Simulation summary

DFT-PBE run on dihafnium silicide (Hf2Si) (I4/mcm), (101) surface, 10.0 Å thick layer (remark: doubtful: it includes the strain energy of another functional's geometry) finished: surface energy σ = 2.15 J/m^2